Relaxed structures from a DFT study of the reaction Si-H + H2S → Si-SH + H2 of one molecule with one Si-H bond in hydrogenated amorphous silicon, with 10% H (modelled as H12Si108)

They can include metastable forms, forms that only their symmetry keeps from distorting, and reference structures, such as a clean host or a free molecule. Many lattices were held, and may come from another functional. Learned potentials proposed many of the starting structures, and made any amorphous part.

A cell of the film with the gas or its products, at a minimum along the reaction's path (14 H, 1 S and 108 Si atoms), relaxed in r2SCAN+rVV10:
123
Lattice="12.8895 0.1706 -0.2173 0.1676 13.565 -0.2378 -0.2162 -0.2357 13.3633" pbc="T T T"
H 11.935 3.529 -0.204
Si 12.336 2.097 -0.113
Si 3.974 8.97 0.185
Si 11.467 10.686 0.22
Si 4.734 13.242 0.216
Si 6.131 6.174 0.411
Si 8.389 5.299 0.577
H 10.944 7.053 0.553
Si 9.483 7.352 0.652
Si 0.849 11.101 0.716
H 1.067 7.295 0.889
H 11.223 13.487 1.068
Si 7.162 9.927 1.221
Si 8.501 13.335 1.246
Si 3.114 3.394 1.262
H 1.795 4.104 1.274
H 12.489 8.495 1.443
Si 6.506 12.139 1.356
Si 5.648 8.182 1.596
Si 7.074 1.833 1.755
Si 11.944 0.997 1.876
Si 4.727 4.993 1.862
Si 2.717 10.025 1.887
Si 3.13 13.385 1.941
S 0.378 7.274 2.051
Si 0.902 12.871 2.198
Si 9.044 9.052 2.295
Si 8.135 3.793 2.36
Si 10.828 10.568 2.549
Si 3.325 1.869 3.044
H 10.841 6.547 2.951
Si 9.617 12.609 3.193
H 12.73 4.669 3.289
Si 2.244 8.14 3.294
Si 3.841 11.643 3.317
Si 3.583 6.277 3.41
Si 5.553 1.439 3.626
Si 6.39 4.763 3.551
Si 5.961 12.581 3.566
Si 10.663 1.062 3.79
Si 4.9 8.227 3.874
Si 9.319 2.897 4.157
Si 10.475 6.749 4.386
Si 8.62 8.169 4.418
Si 12.362 10.395 4.43
Si 0.628 12.293 4.497
Si 6.661 6.906 4.619
Si 7.926 12.022 4.749
Si 0.384 4.628 4.897
Si 2.697 4.749 5.056
Si 5.878 3.208 5.225
Si 2.694 2.337 5.259
Si 1.039 8.426 5.288
Si 2.795 12.04 5.333
Si 10.053 4.704 5.398
Si 12.12 0.711 5.498
Si 12.466 6.84 5.56
Si 7.865 2.199 5.86
Si 8.584 10.056 5.878
Si 0.466 2.561 6.02
H 11.203 4.226 6.227
Si 10.889 10.721 6.231
Si 7.526 0.057 6.678
Si 3.327 0.505 6.714
Si 6.72 6.327 6.877
Si 11.328 12.963 6.923
Si 2.735 8.129 7.043
Si 3.289 10.431 6.953
Si 3.212 5.662 7.149
Si 5.267 4.518 7.172
Si 8.767 5.27 7.202
Si 5.408 -0.027 7.723
Si 12.029 7.321 7.849
Si 8.313 3.14 7.912
Si 12.07 9.668 7.941
Si 7.33 10.089 7.934
Si 5.233 11.271 8.085
Si 9.372 13.356 8.082
Si 1.243 10.709 8.226
Si 0.767 2.905 8.335
Si 6.609 7.939 8.604
Si 0.308 12.796 8.589
Si 1.878 0.861 8.68
Si 10.103 6.276 8.773
Si 6.25 3.361 8.977
Si 2.083 4.73 9.079
Si 9.716 1.895 9.239
Si 8.903 11.334 9.304
Si 2.52 8.009 9.449
Si 11.814 2.98 9.623
Si 5.459 1.23 9.713
Si 0.738 6.54 9.675
Si 11.066 10.479 9.918
Si 8.214 6.951 9.958
Si 4.8 7.632 10.109
Si 4.293 11.022 10.249
Si 2.151 10.128 10.258
Si 7.146 4.888 10.52
Si 12.279 12.497 10.474
Si 3.24 1.02 10.646
Si 10.82 4.945 10.591
H 12.487 2.214 10.724
Si 3.288 4.588 11.235
Si 12.213 6.755 11.343
Si 8.928 1.782 11.405
Si 8.025 11.872 11.396
Si 6.91 0.532 11.464
Si 5.263 5.797 11.489
Si 5.04 9.37 11.639
Si 3.371 12.612 11.604
Si 10.992 8.89 11.71
Si 8.901 4.103 11.87
Si 8.787 8.118 11.916
Si 1.271 11.556 11.927
Si 10.766 0.418 12
H 2.318 5.354 12.09
Si 7.227 9.82 12.282
Si 3.578 2.569 12.412
H 0.093 6.188 12.771
Si 9.788 12.341 12.92
H 0.685 1.571 13.143
H 2.797 7.666 13.093
Si 5.538 1.404 13.191

A cell of the film with the gas or its products, at a minimum along the reaction's path (14 H, 1 S and 108 Si atoms), relaxed in r2SCAN+rVV10:
123
Lattice="12.8895 0.1706 -0.2173 0.1676 13.565 -0.2378 -0.2162 -0.2357 13.3633" pbc="T T T"
Si 12.463 2.082 -0.174
Si 3.989 9.057 0.133
Si 11.489 10.751 0.208
Si 4.76 13.333 0.194
Si 6.205 6.269 0.399
Si 8.468 5.391 0.611
Si 9.548 7.466 0.744
Si 0.858 11.178 0.704
H 11.832 6.002 0.873
S 11.717 7.34 0.96
H 11.251 13.576 1.049
Si 3.159 3.461 1.22
H 1.847 4.182 1.232
Si 7.175 10.025 1.222
Si 8.536 13.418 1.23
Si 6.529 12.238 1.338
H 11.148 4.041 1.517
Si 5.658 8.277 1.545
Si 7.11 1.918 1.756
Si 4.79 5.048 1.817
Si 2.719 10.098 1.836
Si 11.98 1.081 1.853
Si 3.151 13.476 1.914
H 11.152 4.413 2.164
Si 0.928 12.948 2.186
Si 9.022 9.16 2.344
Si 8.15 3.887 2.396
Si 10.851 10.631 2.533
Si 3.362 1.954 3.023
H 10.648 6.455 3.04
H 12.875 4.814 3.235
Si 9.648 12.682 3.177
Si 3.52 6.263 3.303
Si 3.857 11.731 3.278
Si 2.467 8.293 3.384
Si 5.584 1.515 3.623
Si 6.385 4.837 3.567
Si 5.985 12.662 3.552
Si 10.686 1.145 3.768
Si 4.867 8.255 3.794
Si 9.347 2.977 4.186
Si 12.386 10.471 4.398
Si 10.403 6.784 4.461
Si 8.572 8.249 4.451
Si 0.652 12.37 4.483
Si 6.61 6.966 4.664
Si 7.954 12.105 4.738
Si 0.42 4.73 4.878
Si 2.734 4.813 5.054
Si 2.712 2.406 5.237
Si 5.899 3.274 5.241
Si 1.06 8.503 5.248
Si 2.822 12.113 5.307
Si 12.141 0.789 5.477
Si 10.085 4.743 5.494
Si 12.461 6.934 5.506
Si 7.892 2.274 5.877
Si 8.596 10.145 5.889
Si 0.482 2.646 5.985
Si 10.918 10.794 6.21
H 11.242 4.271 6.317
Si 7.556 0.13 6.677
Si 3.356 0.576 6.693
Si 6.753 6.392 6.921
Si 3.31 10.504 6.93
Si 11.354 13.038 6.904
Si 2.754 8.2 7.027
Si 3.264 5.741 7.129
Si 5.304 4.58 7.198
Si 8.795 5.326 7.277
Si 5.436 0.047 7.714
Si 12.067 7.396 7.802
Si 8.327 3.196 7.942
Si 12.104 9.739 7.918
Si 7.354 10.177 7.942
Si 5.25 11.346 8.074
Si 9.408 13.438 8.08
Si 1.279 10.779 8.217
Si 0.804 2.987 8.304
Si 6.666 8.02 8.63
Si 0.34 12.867 8.565
Si 1.907 0.937 8.655
Si 10.173 6.354 8.807
Si 6.276 3.426 9.014
Si 2.129 4.808 9.044
Si 9.763 1.975 9.247
Si 8.935 11.418 9.297
Si 2.574 8.076 9.432
Si 11.867 3.066 9.616
Si 0.779 6.617 9.61
Si 5.492 1.287 9.717
Si 11.089 10.542 9.892
Si 8.278 7.033 9.986
Si 4.851 7.709 10.112
Si 2.19 10.191 10.248
Si 4.329 11.096 10.241
Si 12.308 12.552 10.441
Si 7.22 4.959 10.538
Si 3.267 1.084 10.625
Si 10.939 5.044 10.639
H 12.552 2.268 10.688
Si 3.347 4.663 11.203
Si 8.984 1.865 11.418
Si 12.373 6.867 11.352
Si 8.073 11.948 11.397
Si 6.959 0.61 11.465
Si 5.325 5.87 11.483
Si 5.105 9.455 11.627
Si 3.391 12.682 11.59
Si 11.082 8.967 11.687
Si 8.99 4.191 11.896
Si 8.882 8.187 11.95
Si 1.294 11.62 11.912
Si 10.808 0.47 11.973
H 2.38 5.427 12.059
Si 7.297 9.887 12.284
Si 3.622 2.641 12.375
H 0.465 6.392 12.643
Si 9.836 12.41 12.914
H 11.974 3.303 13.033
H 2.839 7.744 13.033
H 0.802 1.433 13.103
Si 5.579 1.49 13.179

A cell of the film after the reaction, with the volatile product taken out (12 H, 1 S and 108 Si atoms), relaxed in r2SCAN+rVV10:
121
Lattice="12.8895 0.1706 -0.2173 0.1676 13.565 -0.2378 -0.2162 -0.2357 13.3633" pbc="T T T"
H 11.969 3.605 -0.216
Si 12.378 2.172 -0.115
Si 3.999 9.056 0.129
Si 11.497 10.748 0.211
Si 4.77 13.334 0.194
Si 6.211 6.261 0.391
Si 8.477 5.385 0.593
Si 9.546 7.458 0.736
Si 0.865 11.181 0.705
H 11.746 5.894 0.899
S 11.707 7.242 0.944
H 11.25 13.576 1.064
Si 3.169 3.463 1.22
H 1.864 4.196 1.239
Si 7.185 10.021 1.22
Si 8.543 13.414 1.234
Si 6.536 12.234 1.338
Si 5.668 8.271 1.539
Si 7.128 1.919 1.754
Si 4.809 5.04 1.814
Si 2.728 10.099 1.832
Si 11.97 1.084 1.877
Si 3.158 13.477 1.91
Si 0.932 12.957 2.18
Si 9.032 9.153 2.342
Si 8.195 3.882 2.386
Si 10.858 10.627 2.535
Si 3.37 1.953 3.021
H 10.617 6.425 3.041
H 12.789 4.755 3.221
Si 9.649 12.675 3.184
Si 3.533 6.257 3.296
Si 3.862 11.733 3.276
Si 2.48 8.29 3.377
Si 5.595 1.518 3.617
Si 6.42 4.836 3.553
Si 5.99 12.664 3.551
Si 10.686 1.131 3.791
Si 4.878 8.251 3.789
Si 9.373 2.98 4.193
Si 12.393 10.469 4.399
Si 10.399 6.78 4.459
Si 8.577 8.252 4.453
Si 0.658 12.369 4.478
Si 6.62 6.965 4.66
Si 7.954 12.101 4.741
Si 0.395 4.707 4.848
Si 2.714 4.806 5.031
Si 2.712 2.403 5.234
Si 5.913 3.279 5.227
Si 1.063 8.496 5.235
Si 2.826 12.113 5.305
Si 12.151 0.78 5.489
Si 10.091 4.746 5.51
Si 12.465 6.923 5.488
Si 7.898 2.274 5.871
Si 8.601 10.144 5.893
Si 0.483 2.64 5.987
Si 10.925 10.793 6.212
H 11.246 4.284 6.341
Si 7.56 0.13 6.675
Si 3.359 0.576 6.692
Si 6.751 6.392 6.918
Si 3.313 10.502 6.927
Si 11.361 13.032 6.913
Si 2.754 8.197 7.02
Si 3.251 5.736 7.108
Si 5.297 4.581 7.18
Si 8.789 5.324 7.282
Si 5.439 0.047 7.711
Si 12.072 7.393 7.79
Si 8.324 3.193 7.94
Si 12.111 9.738 7.92
Si 7.359 10.177 7.944
Si 5.254 11.345 8.072
Si 9.41 13.436 8.079
Si 1.284 10.781 8.218
Si 0.806 2.986 8.305
Si 6.666 8.021 8.627
Si 0.345 12.868 8.574
Si 1.911 0.937 8.655
Si 10.175 6.359 8.8
Si 6.269 3.427 9.001
Si 2.131 4.808 9.037
Si 9.764 1.973 9.244
Si 8.942 11.417 9.3
Si 2.575 8.075 9.426
Si 11.867 3.066 9.615
Si 0.779 6.616 9.604
Si 5.491 1.288 9.713
Si 11.101 10.55 9.898
Si 8.281 7.035 9.979
Si 4.853 7.709 10.108
Si 2.196 10.19 10.248
Si 4.335 11.096 10.239
Si 7.219 4.96 10.522
Si 12.319 12.567 10.457
Si 3.269 1.084 10.626
Si 10.939 5.047 10.629
H 12.544 2.275 10.697
Si 3.351 4.662 11.197
Si 8.983 1.864 11.412
Si 12.378 6.86 11.353
Si 8.08 11.952 11.398
Si 6.96 0.611 11.46
Si 5.329 5.868 11.475
Si 5.114 9.454 11.624
Si 3.401 12.682 11.59
Si 11.092 8.964 11.688
Si 8.987 4.191 11.876
Si 8.89 8.188 11.943
Si 1.305 11.621 11.914
Si 10.815 0.489 11.993
H 2.386 5.426 12.054
Si 7.305 9.887 12.282
Si 3.627 2.641 12.375
H 0.485 6.387 12.631
Si 9.843 12.413 12.916
H 2.847 7.744 13.028
Si 5.588 1.492 13.18
H 0.731 1.663 13.155

A cell of the film after the reaction, with the volatile product taken out (12 H, 1 S and 108 Si atoms), relaxed in r2SCAN+rVV10:
121
Lattice="12.8895 0.1706 -0.2173 0.1676 13.565 -0.2378 -0.2162 -0.2357 13.3633" pbc="T T T"
H 11.993 3.605 -0.235
Si 12.385 2.171 -0.135
Si 3.999 9.061 0.117
Si 11.494 10.754 0.195
Si 4.771 13.326 0.183
Si 6.175 6.25 0.368
Si 8.426 5.374 0.565
Si 9.505 7.436 0.696
Si 0.864 11.182 0.688
S 11.568 6.777 0.779
H 11.256 13.57 1.049
H 12.146 7.964 1.071
Si 3.152 3.454 1.207
H 1.843 4.179 1.225
Si 7.201 10.01 1.204
Si 8.54 13.412 1.221
Si 6.539 12.223 1.327
Si 5.671 8.268 1.52
Si 7.117 1.912 1.74
Si 4.784 5.037 1.801
Si 2.726 10.099 1.822
Si 11.974 1.082 1.857
Si 3.159 13.472 1.9
Si 0.933 12.954 2.17
Si 9.054 9.138 2.325
Si 8.176 3.879 2.362
Si 10.864 10.629 2.524
Si 3.364 1.95 3.01
H 10.756 6.581 3.039
H 12.778 4.786 3.232
Si 9.65 12.677 3.17
Si 3.523 6.258 3.287
Si 3.862 11.73 3.267
Si 2.483 8.297 3.378
Si 6.407 4.835 3.533
Si 5.99 12.661 3.537
Si 5.589 1.514 3.605
Si 10.688 1.136 3.769
Si 4.88 8.244 3.769
Si 9.365 2.982 4.159
Si 8.579 8.259 4.442
Si 12.397 10.471 4.395
Si 10.427 6.824 4.459
Si 0.658 12.373 4.469
Si 6.625 6.963 4.643
Si 7.954 12.107 4.728
Si 0.396 4.719 4.855
Si 2.714 4.811 5.026
Si 2.709 2.406 5.222
Si 5.91 3.279 5.212
Si 1.068 8.501 5.239
Si 2.827 12.116 5.295
Si 12.147 0.786 5.474
Si 10.086 4.764 5.451
Si 12.477 6.929 5.523
Si 7.901 2.28 5.849
Si 8.599 10.152 5.878
Si 0.482 2.645 5.979
Si 10.923 10.794 6.203
H 11.241 4.292 6.276
Si 7.561 0.138 6.659
Si 3.359 0.581 6.68
Si 6.758 6.392 6.9
Si 3.315 10.508 6.918
Si 11.36 13.036 6.898
Si 2.762 8.203 7.016
Si 3.256 5.74 7.103
Si 5.301 4.582 7.165
Si 8.807 5.334 7.25
Si 5.441 0.054 7.696
Si 12.084 7.403 7.81
Si 8.337 3.203 7.913
Si 12.112 9.746 7.914
Si 7.358 10.181 7.93
Si 5.257 11.353 8.059
Si 9.41 13.439 8.066
Si 1.285 10.788 8.206
Si 0.806 2.99 8.295
Si 1.911 0.942 8.643
Si 6.666 8.024 8.606
Si 0.344 12.874 8.562
Si 10.183 6.356 8.79
Si 6.281 3.431 8.979
Si 2.126 4.815 9.028
Si 9.764 1.977 9.228
Si 8.942 11.419 9.288
Si 2.578 8.081 9.418
Si 11.867 3.066 9.604
Si 0.787 6.626 9.62
Si 5.496 1.296 9.696
Si 11.102 10.554 9.892
Si 8.281 7.036 9.954
Si 4.854 7.715 10.092
Si 2.199 10.198 10.235
Si 4.338 11.102 10.225
Si 12.316 12.573 10.445
Si 7.22 4.965 10.503
Si 3.273 1.088 10.611
Si 10.946 5.045 10.625
H 12.546 2.272 10.683
Si 3.346 4.659 11.181
Si 6.959 0.614 11.446
Si 8.98 1.868 11.395
Si 5.321 5.866 11.448
Si 12.384 6.859 11.374
Si 8.078 11.956 11.383
Si 5.113 9.459 11.61
Si 3.402 12.686 11.576
Si 11.085 8.963 11.679
Si 8.981 4.193 11.862
Si 8.88 8.192 11.916
Si 1.305 11.627 11.899
Si 10.813 0.494 11.979
H 2.388 5.429 12.042
Si 7.304 9.893 12.264
Si 3.623 2.641 12.363
H 0.528 6.467 12.639
Si 9.84 12.42 12.902
H 2.851 7.747 13.014
H 0.735 1.633 13.131
Si 5.582 1.486 13.166

A cell of the film with the gas or its products, at a minimum along the reaction's path (14 H, 1 S and 108 Si atoms), relaxed in r2SCAN+rVV10:
123
Lattice="13.0923 -0.1068 0.4186 -0.1023 13.1515 -0.1951 0.4196 -0.1973 13.6696" pbc="T T T"
H 2.497 1.598 0.059
Si 6.368 7.124 0.105
Si 9.165 2.666 0.423
H 3.414 3.359 0.367
Si 2.048 6.032 0.37
H 6.915 0.456 0.468
Si 12.276 4.715 0.599
Si 4.498 8.51 0.649
Si 8.822 10.176 0.566
Si 4.935 10.805 0.662
Si 9.51 12.326 1.125
Si 11.344 2.708 1.381
Si 3.54 4.417 1.411
Si 5.86 5.085 1.377
Si 0.133 6.353 1.712
Si 3.091 11.787 1.713
Si 11.768 12.366 1.735
Si 6.831 10.615 1.844
Si 7.842 3.889 1.9
Si 9.286 5.798 2.039
Si 7.801 7.552 1.987
Si 12.91 10.22 1.955
Si 9.656 8.96 2.347
Si 11.871 8.217 2.616
Si 4.299 7.963 2.929
Si 8.067 12.194 2.915
Si 1.452 10.817 3.128
Si 3.301 0.674 3.151
Si 6.098 6.541 3.192
Si 2.795 3.068 3.319
Si 11.668 2.585 3.716
Si 5.831 9.535 3.723
Si 0.755 6.023 3.982
Si 1.201 13.002 3.974
Si 12.121 0.26 4.056
Si 7.778 2.968 4.087
Si 9.257 10.556 4.08
Si 0.581 3.655 4.227
Si 10.005 6.021 4.356
Si 7.349 0.693 4.503
Si 2.727 7.374 4.566
Si 5.03 0.174 4.815
Si 11.959 7.313 4.801
Si 9.903 3.738 4.873
Si 1.582 9.372 4.994
Si 7.702 9.204 5.177
Si 4.903 11.057 5.273
Si 10.625 12.074 5.26
Si 3.812 3.356 5.42
Si 6.178 3.848 5.546
Si 6.346 6.138 5.475
Si 8.492 7.127 5.884
Si 1.969 12.834 6.156
Si 8.774 0.078 6.293
Si 4.289 6.88 6.416
Si 2.863 10.7 6.379
Si 3.871 1.248 6.523
Si 12.647 8.785 6.524
Si 6.408 10.202 6.837
Si 12.908 3.379 6.946
Si 11.617 10.904 7.048
Si 10.544 3.56 7.101
Si 3.122 4.912 7.067
Si 8.961 1.938 7.702
Si 6.939 3.246 7.683
Si 7.897 11.712 7.7
Si 0.871 5.255 7.777
Si 13.207 12.483 7.896
Si 5.43 8.371 7.991
Si 9.209 7.932 8.12
Si 9.652 10.29 8.267
Si 13.062 1.598 8.449
Si 5.148 1.923 8.381
Si 13.005 7.29 8.395
Si 2.449 10.204 8.688
H 4.518 6.254 8.81
Si 3.617 3.567 8.941
H 7.48 12.549 8.855
Si 10.281 4.737 9.139
Si 7.229 7.277 9.238
H 5.456 0.913 9.419
H 5.307 12.076 9.365
Si 1.641 2.469 9.484
Si 6.801 4.95 9.461
Si 10.907 6.94 9.471
Si 1.048 11.903 9.48
Si 1.335 8.3 9.612
Si 4.29 9.31 9.755
Si 9.201 1.606 9.983
Si 4.494 5.439 10.083
Si 11.537 1.582 10.211
Si 0.737 4.531 10.151
Si 5.62 11.061 10.405
H 3.679 0.341 10.489
Si 8.578 3.887 10.539
H 7.092 10.825 10.454
Si 9.992 10.792 10.522
Si 2.223 0.592 10.699
Si 11.613 3.781 10.825
Si 3.31 7.456 10.817
Si 12.274 11.076 11.103
Si 9.385 -0.193 11.503
Si 7.316 7.905 11.601
H 6.252 8.948 11.767
Si 13.041 8.984 11.84
Si 11.106 7.566 11.899
Si 11.711 0.066 12.046
S 5.965 2.487 12.086
Si 9.324 9.084 12.055
H 5.959 3.796 12.412
Si 9.899 4.085 12.436
Si 1.465 4.492 12.405
Si 4.81 11.775 12.434
H 2.121 3.15 12.477
H 5.232 0.051 12.91
Si 1.92 0.577 12.984
Si 3.024 7.863 13.102
Si 1.385 9.561 13.23
Si 2.59 11.583 13.189
H 5.607 2.12 13.329
Si 8.743 0.355 13.637
Si 10.866 5.826 13.6
Si 12.801 0.675 14.025

A cell of the film with the gas or its products, at a minimum along the reaction's path (14 H, 1 S and 108 Si atoms), relaxed in r2SCAN+rVV10:
123
Lattice="13.0923 -0.1068 0.4186 -0.1023 13.1515 -0.1951 0.4196 -0.1973 13.6696" pbc="T T T"
H 2.323 1.56 0.164
H 6.918 0.45 0.339
Si 2.068 5.996 0.302
Si 9.162 2.69 0.378
Si 8.815 10.194 0.527
Si 12.223 4.767 0.565
Si 4.495 8.533 0.593
Si 4.925 10.835 0.606
Si 9.488 12.343 1.091
Si 3.689 4.414 1.184
Si 11.337 2.73 1.332
Si 5.926 5.184 1.37
H 5.389 1.503 1.706
Si 0.165 6.355 1.668
Si 3.078 11.786 1.669
Si 11.741 12.368 1.7
Si 6.816 10.632 1.8
H 5.889 2.035 1.88
Si 7.869 3.932 1.867
Si 12.911 10.234 1.905
Si 9.276 5.86 2.009
Si 7.8 7.623 1.965
Si 9.68 8.997 2.312
Si 11.892 8.229 2.574
Si 4.29 7.995 2.877
Si 8.045 12.214 2.877
Si 3.268 0.658 3.113
Si 1.44 10.828 3.09
Si 2.818 3.046 3.154
Si 6.114 6.614 3.186
Si 11.668 2.607 3.665
Si 5.818 9.563 3.687
Si 0.768 6.031 3.943
Si 1.171 13.009 3.933
Si 12.102 0.278 4.01
Si 7.786 2.996 4.048
Si 9.255 10.586 4.042
Si 0.607 3.658 4.147
Si 10.009 6.047 4.32
Si 7.337 0.719 4.464
Si 2.732 7.396 4.521
Si 5.018 0.188 4.77
Si 9.911 3.763 4.831
Si 11.97 7.325 4.758
Si 1.579 9.388 4.958
Si 7.697 9.231 5.136
Si 4.897 11.08 5.244
Si 10.613 12.105 5.226
Si 3.807 3.385 5.303
Si 6.174 3.88 5.491
Si 6.352 6.171 5.452
Si 8.497 7.157 5.848
Si 1.955 12.86 6.111
Si 8.76 0.102 6.255
Si 2.856 10.726 6.34
Si 4.286 6.909 6.375
Si 3.853 1.284 6.455
Si 12.642 8.801 6.482
Si 6.403 10.222 6.801
Si 12.917 3.386 6.885
Si 3.115 4.929 6.978
Si 11.613 10.924 7.006
Si 10.549 3.577 7.059
Si 6.928 3.278 7.632
Si 8.95 1.967 7.655
Si 0.87 5.272 7.714
Si 7.89 11.733 7.662
Si 13.203 12.5 7.866
Si 5.424 8.395 7.957
Si 9.202 7.952 8.081
Si 9.646 10.309 8.22
Si 5.137 1.954 8.318
Si 13.05 1.615 8.407
Si 12.995 7.302 8.35
Si 2.444 10.225 8.648
H 4.507 6.266 8.738
H 7.472 12.567 8.818
Si 3.598 3.589 8.862
Si 10.268 4.747 9.106
Si 7.221 7.295 9.2
H 5.285 12.097 9.314
H 5.432 0.967 9.387
Si 1.639 2.477 9.436
Si 6.775 4.969 9.428
Si 10.895 6.954 9.429
Si 1.06 11.932 9.448
Si 1.329 8.316 9.563
Si 4.283 9.334 9.722
Si 9.181 1.63 9.935
Si 4.477 5.455 10.014
Si 0.74 4.538 10.091
Si 11.519 1.613 10.166
H 7.071 10.867 10.419
Si 5.598 11.1 10.373
H 3.679 0.384 10.509
Si 8.548 3.907 10.506
Si 10 10.808 10.47
Si 2.218 0.626 10.694
Si 11.611 3.807 10.787
Si 3.307 7.464 10.761
Si 12.282 11.091 11.055
Si 9.376 -0.186 11.434
Si 7.319 7.939 11.56
H 6.254 8.982 11.723
Si 13.039 8.997 11.794
Si 11.097 7.591 11.851
Si 11.687 0.076 11.98
Si 9.325 9.116 12.009
Si 9.893 4.115 12.395
Si 1.39 4.499 12.369
Si 4.796 11.848 12.397
H 1.9 3.098 12.5
H 5.199 0.137 12.863
Si 1.84 0.555 12.973
S 4.507 3.102 12.992
Si 3.024 7.844 13.049
Si 2.575 11.581 13.145
Si 1.388 9.551 13.184
H 5.792 2.822 13.295
Si 8.758 0.367 13.568
Si 10.825 5.874 13.562
Si 6.812 6.983 13.739
Si 12.731 0.668 13.973

A cell of the film after the reaction, with the volatile product taken out (12 H, 1 S and 108 Si atoms), relaxed in r2SCAN+rVV10:
121
Lattice="13.0923 -0.1068 0.4186 -0.1023 13.1515 -0.1951 0.4196 -0.1973 13.6696" pbc="T T T"
H 2.308 1.555 0.16
Si 2.079 5.989 0.296
H 6.892 0.538 0.415
Si 9.171 2.699 0.379
Si 8.815 10.198 0.525
Si 12.234 4.767 0.56
Si 4.496 8.53 0.589
Si 4.928 10.831 0.598
Si 9.479 12.351 1.091
Si 3.69 4.409 1.204
Si 11.344 2.735 1.333
Si 5.926 5.181 1.375
Si 0.175 6.355 1.664
Si 3.083 11.788 1.658
Si 11.736 12.373 1.699
Si 6.816 10.631 1.797
Si 7.86 3.922 1.865
Si 12.909 10.238 1.902
Si 9.274 5.852 2.008
Si 7.804 7.62 1.958
Si 9.683 8.994 2.306
Si 11.897 8.228 2.568
Si 4.292 7.992 2.874
Si 8.046 12.209 2.88
Si 3.307 0.668 3.083
Si 1.443 10.835 3.083
Si 2.824 3.053 3.157
Si 6.119 6.616 3.186
Si 11.67 2.609 3.666
Si 5.821 9.561 3.684
Si 0.771 6.032 3.941
Si 1.197 13.023 3.917
Si 12.114 0.282 4.008
Si 7.782 2.994 4.045
Si 9.26 10.583 4.04
Si 0.608 3.659 4.151
Si 10.008 6.045 4.318
Si 7.343 0.72 4.462
Si 2.732 7.4 4.518
Si 5.026 0.192 4.761
Si 9.908 3.761 4.83
Si 11.971 7.324 4.753
Si 1.578 9.394 4.951
Si 7.7 9.231 5.134
Si 4.897 11.082 5.237
Si 10.62 12.105 5.222
Si 3.808 3.387 5.305
Si 6.175 3.881 5.491
Si 6.353 6.172 5.451
Si 8.499 7.158 5.848
Si 1.958 12.864 6.102
Si 8.765 0.103 6.252
Si 2.855 10.731 6.336
Si 3.857 1.285 6.448
Si 4.286 6.909 6.372
Si 12.642 8.801 6.478
Si 6.403 10.224 6.796
Si 12.914 3.388 6.887
Si 3.112 4.931 6.977
Si 11.613 10.923 7.006
Si 10.545 3.576 7.059
Si 6.927 3.281 7.633
Si 8.946 1.966 7.657
Si 0.868 5.274 7.714
Si 7.891 11.734 7.658
Si 13.204 12.504 7.856
Si 5.421 8.397 7.953
Si 9.201 7.955 8.082
Si 9.645 10.312 8.223
Si 5.137 1.954 8.314
Si 12.992 7.303 8.349
Si 13.042 1.616 8.408
Si 2.438 10.228 8.644
H 4.506 6.266 8.735
H 7.47 12.569 8.812
Si 3.596 3.588 8.859
Si 10.265 4.747 9.107
Si 7.218 7.297 9.198
H 5.286 12.094 9.306
H 5.431 0.966 9.383
Si 1.636 2.477 9.432
Si 6.773 4.972 9.43
Si 10.893 6.954 9.43
Si 1.05 11.935 9.443
Si 1.325 8.32 9.561
Si 4.278 9.334 9.715
Si 9.171 1.63 9.94
Si 4.473 5.456 10.011
Si 0.739 4.537 10.09
Si 11.509 1.606 10.167
H 7.07 10.858 10.407
Si 5.598 11.096 10.364
H 3.674 0.38 10.503
Si 8.546 3.911 10.508
Si 9.986 10.818 10.476
Si 2.213 0.625 10.688
Si 11.611 3.802 10.785
Si 3.303 7.466 10.758
Si 12.271 11.097 11.054
Si 9.343 -0.179 11.453
Si 7.316 7.939 11.557
H 6.248 8.979 11.723
Si 13.034 9.003 11.792
Si 11.095 7.594 11.851
Si 11.661 0.074 11.989
Si 9.32 9.117 12.009
Si 9.896 4.12 12.393
Si 1.402 4.492 12.364
Si 4.798 11.843 12.388
H 1.925 3.096 12.491
H 5.201 0.13 12.851
Si 1.831 0.548 12.966
Si 3.023 7.844 13.046
S 4.554 3.035 13.063
Si 2.576 11.579 13.136
Si 1.385 9.551 13.182
H 5.815 2.729 13.435
Si 8.729 0.39 13.593
Si 10.832 5.874 13.563
Si 6.811 6.977 13.735
Si 12.725 0.668 13.97
